Computed values

Crystal & Space group & System & Theory & Remark & Result \\
\hline
In2Ga2P3As & Amm2 & - & MN12-SX & - & theoretical largest E$_g$ near the Fermi energy 1.109 eV; theoretical occupied-unoccupied gap 1.109 eV \\
ordered Rb$_2$S$_{0.5}$Se$_{0.5}$ (101) surface & P4/mmm & 9.0 Å thick & PBEsol & - & electron affinity 1.22 eV \\
InIrSr$_2$O$_6$ & C2/m & V$_\text{O}^{0}$ defect (4-fold site), supercell size: 30 atoms, reference: pure elements & mBEEF & doubtful: it includes the strain energy of another functional's geometry & defect formation enthalpy ΔH$_f$ 3.47 eV \\
Ag$_2$RhMg$_6$ & P$\bar{3}$m1 & O$_\text{i}^{0}$ defect, supercell size: 36 atoms, reference: pure elements & PBEsol & - & defect formation enthalpy ΔH$_f$ -4.08 eV \\